DFT results

[r²SCAN-L] Zn3Au2Sc2 (#12): density of states within about 0.2 eV of the Fermi level = 0.540 states/eV per atom
[hybrid DFT (HSE06)] Al2AgS4 (#111): density of states within about 0.2 eV of the Fermi level = 0.507 states/eV per atom, shear modulus (Hill average) = 14.10 GPa, Young's modulus (Hill average) = 38.05 GPa, elastic constant C11 = 61.10 GPa, elastic constant C12 = 49.54 GPa, elastic constant C13 = 26.57 GPa
[DFT (r2SCAN)] K3RbPbP2 (R3m): density of states within about 0.2 eV of the Fermi level = 1.046 states/eV per atom
[DFT (LDA)] trizinc diantimonide (#164): density of states within about 0.2 eV of the Fermi level = 0.304 states/eV per atom
[MS-PBEl] TiGdO3 (#194): density of states within about 0.2 eV of the Fermi level = 0.505 states/eV per atom, spin polarisation near the Fermi level = -46.26 %, largest spin moment on one atom = 6.787 μB
[revTPSS] Pb3Cd3LaCe (#115): density of states within about 0.2 eV of the Fermi level = 1.171 states/eV per atom
[PBEsol+D3(BJ)] InBa2SbP (#11), at 0.5 GPa: density of states within about 0.2 eV of the Fermi level = 0.459 states/eV per atom
[vdW-DF-C09] CuMgSSe (#160): density of states within about 0.2 eV of the Fermi level = 0.619 states/eV per atom
[DFT-PBEsol] RuAgCu2 (P2/m), +3.6% biaxial strain in the (001) plane: density of states within about 0.2 eV of the Fermi level = 0.570 states/eV per atom, mean Fermi velocity = 4.296 10⁵ m/s, energy relative to the unstrained cell = 36.29 meV/atom, mean in-plane stress, positive in tension = 11.05 GPa
[HSEsol] Sc4CP2 (#139): density of states within about 0.2 eV of the Fermi level = 0.624 states/eV per atom
[vdW-DF3-opt1] AlAuV2 (#139): density of states within about 0.2 eV of the Fermi level = 0.733 states/eV per atom
[r²SCAN+D3(BJ)] TiSe2 (P63mc), -0.8% biaxial strain in the (0001) plane: density of states within about 0.2 eV of the Fermi level = 0.267 states/eV per atom, energy relative to the unstrained cell = 1.623 meV/atom, mean in-plane stress, positive in tension = -1.182 GPa
[DFT (r2SCAN)] BiEu2Sb2 (#71), at 1 GPa: density of states within about 0.2 eV of the Fermi level = 1.314 states/eV per atom, spin polarisation near the Fermi level = 76.88 %, largest spin moment on one atom = 6.468 μB
[DFT (LDA)] In5CoY (#123), +1.6% uniaxial strain along [001]: density of states within about 0.2 eV of the Fermi level = 0.342 states/eV per atom, energy relative to the unstrained cell = 1.875 meV/atom, uniaxial stress, positive in tension = 1.812 GPa
[SG4] Pd3IrZr2Si4 (#115), on the lattice of Zr2IrNi3Si4: density of states within about 0.2 eV of the Fermi level = 0.347 states/eV per atom
[DFT-PBEsol] CuNiIr4 (#156), on the lattice of Co4NiCu: density of states within about 0.2 eV of the Fermi level = 0.924 states/eV per atom
[DFT-PBEsol] L10 AuCu (P4/mmm), -3% biaxial strain in the (100) plane: density of states within about 0.2 eV of the Fermi level = 0.268 states/eV per atom, mean Fermi velocity = 11.59 10⁵ m/s, mean in-plane stress, positive in tension = -2.122 GPa
[DFT (r2SCAN)] In4AuAgYb2 (#38), +1.5% uniaxial strain along [010] (remark: doubtful: the average over energy may be far from the value at the Fermi level itself, and can even change the other way): density of states within about 0.2 eV of the Fermi level = 2.215 states/eV per atom
[DFT (r2SCAN)] Rh3Li2 (R-3m): density of states within about 0.2 eV of the Fermi level = 0.878 states/eV per atom
[DFT (LDA)] Co2RuMgC (#123), +3% biaxial strain in the (001) plane: density of states within about 0.2 eV of the Fermi level = 1.068 states/eV per atom, spin polarisation near the Fermi level = -49.11 %, largest spin moment on one atom = 0.800 μB, magnetocrystalline anisotropy (positive for an easy axis) = -0.042 meV/atom, magnetocrystalline anisotropy per volume (positive for an easy axis) = -0.582 MJ/m³, orbital moment of the most magnetic element = 0.023 μB
[r²SCAN+D3(BJ)] tin ditelluride (#186), +3% uniaxial strain along [0001], other dimensions held: density of states within about 0.2 eV of the Fermi level = 0.359 states/eV per atom, energy relative to the unstrained cell = 1.764 meV/atom, uniaxial stress, positive in tension = 0.565 GPa
[DFT-PBEsol] Hg2CdMgTe4 (#119): density of states within about 0.2 eV of the Fermi level = 0.470 states/eV per atom
[DFT-PBEsol] Ga2Ir3Sr (#191), +1.12% shear strain between [1-100] and [11-20] (remark: doubtful): density of states within about 0.2 eV of the Fermi level = 0.513 states/eV per atom
[DFT-PBEsol] NbZr2SiC4 (P3m1): density of states within about 0.2 eV of the Fermi level = 0.380 states/eV per atom
[DFT (r2SCAN)] In5Cu2Ag (#8), -2.4% biaxial strain in the (001) plane (remark: doubtful: the k-mesh, or the interpolation on it, may be too coarse): density of states within about 0.2 eV of the Fermi level = 0.324 states/eV per atom
[DFT-PBEsol] Zr4Si2CN (P-3m1): density of states within about 0.2 eV of the Fermi level = 0.360 states/eV per atom, shear modulus (Hill average) = 101.8 GPa, Young's modulus (Hill average) = 254.6 GPa, elastic constant C11 = 273.4 GPa, elastic constant C12 = 98.90 GPa, elastic constant C13 = 122.7 GPa
[DFT (r2SCAN)] SnNb (#139), +1.6% uniaxial strain along [001]: density of states within about 0.2 eV of the Fermi level = 0.690 states/eV per atom, mean Fermi velocity = 3.658 10⁵ m/s, energy relative to the unstrained cell = 2.844 meV/atom, uniaxial stress, positive in tension = 2.647 GPa
[vdW-DF3-opt2] Au2Nb (#191), -4.5% biaxial strain in the (11-20) plane: density of states within about 0.2 eV of the Fermi level = 0.326 states/eV per atom
[hybrid DFT (HSE06)] Ni2MgSrSi2 (#164): density of states within about 0.2 eV of the Fermi level = 0.290 states/eV per atom
[DFT (LDA)] Co2Pd2Cu3 (Imm2): density of states within about 0.2 eV of the Fermi level = 1.074 states/eV per atom, spin polarisation near the Fermi level = -72.01 %, largest spin moment on one atom = 1.701 μB
[DFT-PBEsol] Pb4AlAu3Sr2 (#115): density of states within about 0.2 eV of the Fermi level = 0.379 states/eV per atom
[N12] CuAg7 (#166), -3% biaxial strain in the (0001) plane: density of states within about 0.2 eV of the Fermi level = 0.260 states/eV per atom